DFT results

HSE06 run on Cr on W's site beside O on Se's site in free-standing monolayer 2H-WSe2 (remark: such sites, shapes and spins missed their lab check) finished: net atomic charge of O from Bader analysis, charge state -2 = -1.18 e
LAK run on O interstitial in a TiN(001)/monoclinic HfO2(010)/TiN(001) stack containing 3.7 additional O per nm², 2.3 Å inside the electrode from interface 1, 9.4×10¹³ per cm² (remark: one site in one model; the defect moves or rebonds away from this site) finished: Bader partial charge of O = -1.41 e
r2SCAN run on beta-MoSi2, O_{Si} (remark: this charge state isn't settled; may be far off, from a poor partition) finished: net atomic charge of O from Bader analysis, defect charge state -2 = -1.51 e, net atomic charge of O from Bader analysis, defect charge state -4 = -1.62 e
LAK run on interstitial O in a stack of orthorhombic Hf0.5Zr0.5O2 between TiN(111) electrodes, 2.6 Å inside the electrode from interface 1, 6.3×10¹³ per cm² (remark: one site in one model; only metastable here) finished: Bader partial charge of O = -1.21 e
PBEsol run on O_N in the TaN(001)/a-SiO2/TaN(001) stack with 4.0 excess O per nm², 3.5 Å inside the electrode from interface 2, at a site bonded to 6 Ta, 8.0×10¹³ per cm² (remark: one site in one model; the defect moves or rebonds away from this site) finished: Bader partial charge of O = -1.27 e
HSE06 run on TiN(001)/a-ZrO2/TiN(001) stack with an interstitial O, 3.2 Å inside the electrode from interface 1, 8.6×10¹³ per cm² (remark: one site in one model) finished: Bader partial charge of O = -1.20 e
r²SCAN+rVV10 run on In4AsP3 in P-43m, no. 215, O_{i}, an ordered alloy finished: net atomic charge of O from Bader analysis, defect charge state 0 = -1.48 e
r2SCAN run on cubic BN, O_{i} finished: net atomic charge of O from Bader analysis, defect charge state +1 = -1.09 e, net atomic charge of O from Bader analysis, defect charge state 0 = -1.22 e, net atomic charge of O from Bader analysis, defect charge state -2 = -1.74 e
r2SCAN run on Al7GaN8 in Cm, no. 8, O_{i}, an ordered alloy finished: net atomic charge of O from Bader analysis, defect charge state +1 = -1.08 e, net atomic charge of O from Bader analysis, defect charge state 0 = -1.14 e, net atomic charge of O from Bader analysis, defect charge state -2 = -1.76 e
HSE06 run on O replacing N in the TaN(001)/m-HfO2(001)/TaN(001) MIM stack, in the electrode's outer plane at interface 1, at a site bonded to 5 Ta, 7.5×10¹³ per cm² (remark: one site in one model; unstable Bader basins) finished: Bader partial charge of O = -1.40 e
r2SCAN run on extra O atom at an interstitial site in an W(110)/a-Al2O3/W(110) sandwich, 3.5 Å inside the electrode from interface 1, 8.8×10¹³ per cm² (remark: one site in one model; unstable Bader basins) finished: Bader partial charge of O = -1.33 e
r²SCAN+rVV10 run on InN(10-10) surface without adsorbates, neutral O atom on N's site, 1.61 nm² cell finished: Bader charge of the O atom (in the top atomic layer) = -1.29 e, Bader charge of the O atom (in the second atomic layer) = -1.30 e, Bader charge of the O atom (in the third atomic layer) = -1.31 e, Bader charge of the O atom (in the fourth atomic layer) = -1.31 e, Bader charge of the O atom (in the sixth atomic layer) = -1.31 e
r²SCAN+rVV10 run on rhombohedral MoS2, O_{i} finished: net atomic charge of O from Bader analysis, defect charge state 0 = -1.25 e
r²SCAN+rVV10 run on clean GaN(10-10), strained by −3.0% in its plane, neutral O atom on N's site, 1.24 nm² cell (remark: the reference has a trapped carrier, so it depends on that one's depth) finished: Bader charge of the O atom (in the top atomic layer) = -1.33 e, Bader charge of the O atom (in the fourth atomic layer) = -1.35 e, Bader charge of the O atom (in the sixth atomic layer) = -1.35 e
r2SCAN run on B3 AlP, O_{i} finished: net atomic charge of O from Bader analysis, defect charge state 0 = -1.63 e, net atomic charge of O from Bader analysis, defect charge state -2 = -1.76 e
r2SCAN run on cubic CaF2, O_{i} (remark: this charge state isn't settled) finished: net atomic charge of O from Bader analysis, defect charge state +2 = 0.17 e
LAK run on substitutional O at the C site in an amorphous HfO2 stack between Ti3AlC(001) electrodes, 2.0 Å inside the electrode from interface 1, at a site bonded to 6 Ti, 7.2×10¹³ per cm² (remark: one site in one model) finished: Bader partial charge of O = -1.55 e
r2SCAN run on α-AlF3 in R-3c, O on F's site finished: net atomic charge of O from Bader analysis, defect charge state +1 = -0.23 e, net atomic charge of O from Bader analysis, defect charge state 0 = -0.89 e, net atomic charge of O from Bader analysis, defect charge state -1 = -1.66 e
LAK run on O replacing C in the TaC(001)/m-HfO2(001)/TaC(001) MIM stack, 4.4 Å inside the electrode from interface 1, at a site bonded to 6 Ta, 7.5×10¹³ per cm² (remark: one site in one model) finished: Bader partial charge of O = -1.47 e
r2SCAN run on β-SiC, O_{i} finished: net atomic charge of O from Bader analysis, defect charge state 0 = -1.49 e
r²SCAN+rVV10 run on zinc-blende InAs in F-43m, O on As's site finished: net atomic charge of O from Bader analysis, defect charge state +1 = -1.24 e
PBEsol run on interstitial O in a stack of monoclinic HfO2(010) sandwiched between W(110) electrodes, 2.5 Å inside the electrode from interface 1, 9.4×10¹³ per cm² (remark: one site in one model) finished: Bader partial charge of O = -1.28 e
HSE06 run on interstitial O in a stack of amorphous Al2O3 sandwiched between Mo(110) electrodes, with an excess of 6.2 O per nm², 3.3 Å inside the electrode from interface 1, 8.9×10¹³ per cm² (remark: one site in one model) finished: Bader partial charge of O = -1.32 e
PBEsol run on interstitial O in a stack of orthorhombic Hf0.5Zr0.5O2 between W(001) electrodes, 2.9 Å inside the electrode from interface 1, 7.5×10¹³ per cm² (remark: one site in one model) finished: Bader partial charge of O = -1.28 e